Calculated properties

According to DFT (r2SCAN), Ga$_2$SbAs (I-42d) has a volume of 26 Å³/atom.
At the r²SCAN+U level, Cs2NiCrCl6 (C2/m) shows a formation energy of -1.7 eV/atom.
According to DFT (r2SCAN), the manganese nickel phosphide MnNiP (P4/nmm) has a volume of 12 Å³/atom.
According to BEEF-vdW, Dy2CoCrO6 (P21/c) has a formation energy of -2.6 eV/atom.
At the DFT (r2SCAN) level, the titanium oxide Ti$_5$O$_8$ (C2/m) shows a calculated band gap of 0.0 eV.
According to a fit to the RPA's screening (on r²SCAN's bands), the bismuth cadmium sulfide Bi$_2$CdS$_4$ (C2/m) has an inverse range of the screening of 1.24 Å⁻¹.
At the r²SCAN+rVV10 level, the bismuth iridium selenide BiIrSe (P-3m1) shows a net magnetic moment of 0.0 μB/atom.
According to DFT (r2SCAN), TaIrGe (F-43m) has a net magnetic moment of 0.0 μB/atom.
According to DFT (r2SCAN), Si$_4$O$_7$BrCl (C2/m) has a formation energy of -2.6 eV/atom.
At the DFT (r2SCAN) level, CsAu$_2$Tl intermetallic (Fm-3m) shows a net magnetic moment of 0.0 μB/atom.
According to r²SCAN+rVV10, the sodium magnesium vanadium oxide NaMgVO$_4$ (R-3) has a shear modulus of 34 GPa and a Young's modulus of 89 GPa.
According to hybrid DFT (HSE06), Lu2ThS4 (P2/m) has a volume of 24 Å³/atom.
According to DFT (r2SCAN), SrCa$_2$(O$_2$)$_3$ (P6$_3$/mmc) has a net magnetic moment of 0.0 μB/atom.
According to r²SCAN+rVV10, NaNi2GeAs (P4/nmm) has a density of 6.09 g/cm³, an energy above competing phases of 63 meV/atom, a cohesive energy of 3.93 eV/atom and a states at Fermi level of 0.57 per eV per atom.
According to r²SCAN linear response, Monte Carlo, cubic perovskite RbNiF$_3$ (transition: Néel) has a Néel temperature by linear response of 259 K.
At the r²SCAN+rVV10 level, the cesium mercury bromide Cs$_3$HgBr$_5$ (I4/mcm) shows a formation energy of -1.6 eV/atom.
At the DFT (r2SCAN) level, Pd$_5$In$_3$ intermetallic (Pbam) shows a formation energy of -0.6 eV/atom.
According to DFT (r2SCAN), Sc3Zr15In2 (Pm) has a net magnetic moment of 0.1 μB/atom.
At the r²SCAN+rVV10 level, NiNbSe3 (C2/m) (remark: the magnetic order is undecided) shows a largest atomic moment of 0.18 μB, a magnetisation of 0.00 T, a size of the spin polarisation at Fermi level of 0.0 % and a lead of parallel spins over the best other order of -1 meV per magnetic atom.
According to HSE06+D3, Na2LaBiS4 (C2) has a volume of 23 Å³/atom.
According to DFT (PBE), Mo$_2$BC (Cmcm) has a volume of 10 Å³/atom.
At the DFT (r2SCAN) level, the vanadium nickel boride V$_2$NiB$_2$ (Immm) shows a formation energy of -0.7 eV/atom.
According to DFT (r2SCAN), Au$_7$Cd intermetallic (P-6m2) has a net magnetic moment of 0.0 μB/atom.
At the DFT (PBE) level, Li$_3$Au intermetallic (Fm-3m) shows a density of 5.79 g/cm³, an energy above competing phases of -20 meV/atom, a cohesive energy of 2.38 eV/atom and a states at Fermi level of 0.34 per eV per atom.
At the PBEsol+DMFT at 600 K with a fixed double counting, paramagnetic level, YFe$_4$Al$_8$ intermetallic (I4/mmm) (double counting: fixed, kelvin: 600) shows a paramagnet's gap by DMFT of 0.0 eV, a mass enhancement by DMFT of 2.7, an electronic heat capacity coefficient γ by DMFT, per formula unit of 138.3 mJ/(mol K²), a paramagnet's largest lasting local moment along one axis by DMFT of 1.0 μB and a largest instantaneous local moment along one axis by DMFT of 1.95 μB.
At the r²SCAN+rVV10 level, the rubidium lithium rhodium bromide Rb$_2$LiRhBr$_6$ (Fm-3m) shows a net magnetic moment of 0.0 μB/atom.
At the hybrid DFT (HSE06) level, BaO$_2$H$_2$(O$_2$) (C2/c) shows a calculated least direct gap of 5.46 eV.
At the DFT (PBE) level, Rh$_5$In$_6$ intermetallic (P4/mmm) shows a volume of 18 Å³/atom.
At the DFT (r2SCAN) level, the hafnium iridium boride Hf$_2$IrB$_2$ (P4/mbm) shows a bulk modulus of 245 GPa.
At the DFT (r2SCAN) level, orthorhombic BaCuFeSe3 (C2221) shows a density of 5.46 g/cm³, an energy above competing phases of -28 meV/atom and a cohesive energy of 4.10 eV/atom.
At the DFT (r2SCAN) level, KNi2Te2 (I4/mmm) shows a formation energy of -0.5 eV/atom.
According to DFT (PBE), Nb2SiTe4 (P21/c) has a formation energy of -0.5 eV/atom.